When GeSe monolayer supported on VTe2 is calculated with r2SCAN+rVV10 with HSE06 band edges (remark: this method failed a lab check: a barrier's change between two contacts, against spectra), the electron barrier is 1.465 eV and the hole barrier is 0.405 eV.
When GaAs0.3125Sb0.6875/Al0.1875Ga0.8125Sb on AlAs0.125Sb0.875(110) is calculated with HSE06 + SOC, the electron barrier from the first layer into the second is 0.604 eV, the hole barrier from the first layer into the second is 0.003 eV, the theoretical first layer's gap is 0.202 eV and the theoretical second layer's gap is 0.809 eV.
When a Ca (111) coating on AlF3 (01−12) is calculated with r2SCAN+rVV10, the spacing is 1.01 Å.
We ran r2SCAN+rVV10 on Al(111) on ZrO2(001) (tetragonal zirconia structure) (remark: this method failed its lab check) and found that its work of separation is 1.32 J/m², its work of adhesion (at most twice the metal's surface energy) is 1.32 J/m² and its contact angle is 74 degrees.